Simulation summary

Crystal & Symmetry & Theory & Magnetic moment [μB per atom] \\
\hline
SrLaZnNbO$_{6}$ & P2$_{1}$ & hybrid DFT (HSE06) & 0.00 \\
LaZn$_{2}$Ga$_{4}$ & P$\bar{4}$m2 & DFT (PBEsol) & 0.00 \\